Task: estimate the HSE06 hybrid DFT result for Al₈Cu₂PtNiEu₄ (space group Cm) (remark: doubtful: it includes the strain energy of another functional's geometry).
Answer: energy of mixing from Eu2PtCuAl4 and Eu2NiCuAl4 in the Amm2 structure 1.537 meV/atom